Calculated properties

CsSmGeS4 (space group P2_12_12_1) by r²SCAN and r²SCAN+rVV10 (remark: signs depend on the cell's orientation) → r52 Pockels coefficient -0.71 pm/V, r41 Pockels coefficient -0.26 pm/V, r63 Pockels coefficient -0.25 pm/V
AgCd2GaO4 (space group I-42m), electrons by HSE06 + spin-orbit coupling → Seebeck coefficient S at T = 600 K and doping concentration 1e+18 cm⁻³ -391 uV/K, Seebeck coefficient S at T = 600 K and doping concentration 1e+19 cm⁻³ -202 uV/K, Seebeck coefficient S at T = 600 K and doping concentration 1e+20 cm⁻³ -65 uV/K